crystal	symmetry	method	remark	result
Cu2Al2Te3S	C2	DD-r²SCANH with spin-orbit coupling	-	calculated energy gap 2.1 eV
zirconium monogermanide	Pnma, #62	r²SCAN	-	λ⟨ω²⟩ (r2SCAN, with any SOC correction) 60 meV²; logarithmically averaged phonon energy ħω_log 18.8 meV
Sr2IrCu	R3m	Ziman's formula (on r²SCAN's electron-phonon coupling, with PBEsol's spin-orbit correction)	-	d ln ρ_e-ph/dT at T = 300 K (r2SCAN, SOC-corrected where applicable) 0.349 % per K
Nb2SbO6F(110) surface	Imma, #74	r²SCAN	perhaps lowered by a distortion	surface energy 0.8 J/m2